Calculated properties

With HSE06 (relaxed in HSE06), we obtain for a substitutional fluorine impurity (F_O) in amorphous In-Ga-Zn-O of composition In:Ga:Zn = 2:3:1 (4-fold O site, pre-defect distances 1.87/2.04 Å to Ga and 2.26/2.41 Å to In) (remark: a learned potential made the glass; not checked against measurements; one site in one model; may include the glass's own relaxation) a transition level below conduction band (+1/-1) of -0.82 eV.